Computed values

crystal, space group, functional, result
NaRhSe2, R3m, HSE, volume 20.6 Å³/atom
MgIrP, P-6m2, GGA-PBEsol, formation energy -0.52 eV/atom
LaCuO2, P63/mmc, GGA-PBEsol, electron effective mass 0.83 m_e
TiNbMo4, No. 216, MACE-MPA-0 (machine-learned potential), bulk modulus 209 GPa